DFT results

When an interstitial N₂ molecule in 1:1:2 amorphous In-Ga-Zn oxide (ratio In:Ga:Zn) (cavity-adjacent site, molecular η¹-N₂ when q = 0, terminal N not metal-coordinated, bound N at r(Zn–N) = 2.49 Å, EC − EF = 0, relative to N₂(g)) is calculated with DD-PBE0 (remark: a learned potential made the glass; not checked against measurements; without dispersion; one site in one model), the formation energy (charge 0) is 2.07 eV.

We ran optB88-vdW//rev-vdW-DF2 on SiHF adsorbed on Ru(0001) (remark: the same calculation in rev-vdW-DF2 missed its lab check; a bond is so stretched that an adsorbate may be little more than its pieces; some starts fell apart, so it may be short-lived) and found that its formation energy (against HF(g), SiH4(g) and H2(g)) is -3.05 eV.

When the C(CH₂CH₃)CH₂CH₂CH₂CHCH ring adsorbed on Mo(321) is calculated with RPBE//rev-vdW-DF2 (remark: the same calculation in rev-vdW-DF2 missed its lab check), the formation energy (against CH4(g) and H2(g)) is 7.01 eV.

When nitrogen substituting for oxygen in amorphous InGaZnO₄ with a low density of 5.53 g/cm³ (for EF at the conduction band minimum and ½N₂ and ½O₂ reservoirs, at the oxygen site formerly bound to zinc at 1.84 and 1.87 Å and indium at 2.11 Å) is calculated with r2SCAN meta-GGA (remark: a learned potential made the glass; not checked against measurements, and a related check on crystals missed; one site in one model; may include the glass's own relaxation), the formation energy (charge +1) is 4.94 eV and the formation energy (charge -1) is 3.96 eV.

We ran rev-vdW-DF2 on CH₂CHCH₂O on the (111) surface of rhodium (remark: this method missed its lab check) and found that its formation energy (against CH4(g), H2O(g) and H2(g)) is 2.63 eV.

When cyclo[CH(O)CH2CHCHCHCH2CH2CH] adsorbed on Cu(111) is calculated with optB88-vdW//rev-vdW-DF2 (remark: the same calculation in rev-vdW-DF2 missed its lab check), the formation energy (against H2O(g), CH4(g) and H2(g)) is 8.78 eV.

When self-trapped holes (a peroxide at charge +2) in amorphous In-Ga-Zn oxide (In:Ga:Zn = 1:3:6) (mean over sites at the top of the valence band, Fermi level at the conduction band minimum, against the perfect film) is calculated with HISS (remark: a learned potential made the glass; not checked against measurements, and a related check on crystals missed), the formation energy (charge +2) is 4.88 eV.

When Ti(CH3CH(CH3)O)2 adsorbed on Si-terminated C54-TiSi2(111) is calculated with RPBE//rev-vdW-DF2 (remark: the same calculation in rev-vdW-DF2 missed its lab check), the formation energy (against Ti(s), CH4(g), H2O(g) and H2(g)) is 3.02 eV.

We ran rev-vdW-DF2 on SiClCH3 adsorbed on Ir(111) (remark: this method missed its lab check) and found that its formation energy (against CH4(g), SiH4(g), HCl(g) and H2(g)) is -2.82 eV.

When O at an interstitial site in amorphous Ga-Zn oxide (Ga:Zn = 1:5 at. ratio) (at a site where it rests at charge 0 as a peroxide ion, with O bonded to Zn at 1.93 Å, Zn at 1.95 Å, and O bonded to Zn at 1.95 Å, Ga at 1.98 Å, Fermi level at the conduction band minimum, against ½O2) is calculated with r2SCAN meta-GGA (remark: a learned potential made the glass; not checked against measurements, and a related check on crystals missed; one site in one model), the formation energy (charge 0) is 0.70 eV and the formation energy (charge -2) is -0.92 eV.